Simulation summary

clean m-HfO2(-111), surface Hf atom (bonded to 6 O, and to O of the adsorbate; 1.3 Å below the adsorbate-free surface's top heavy atom; one of 2 alike) beside intact adsorbed HCOOH, coverage 0.76 per nm²
functional: r2SCAN ΔSCF on r2SCAN+rVV10 geometries
remark: its lab check passed, but had no case like this; its calibration, in a metal, may not carry over; at best metastable, as a reacted form is lower; less sure for a transition metal in a compound
Hf 4f7/2 BE (vs. E_vac of the adsorbate-free surface, one-point calibration to experiment): 21.62 eV